Ni(CH3N(CH3)CHCH(CH3)O)(dmap) adsorbed on Si-terminated NiSi2(111), dmap: 1-dimethylamino-2-propoxide
functional: rev-vdW-DF2
closest Ni(ads)–Si(surf) contact: 2.20 Å
shortest adsorbate-surface Ni-Ni bond length: 2.55 Å
closest O(ads)–Si(surf) contact: 1.68 Å
closest N(ads)–Si(surf) contact: 2.05 Å
longest C-C bond length in the adsorbate: 1.54 Å
d_max(C-O) within the adsorbate: 1.46 Å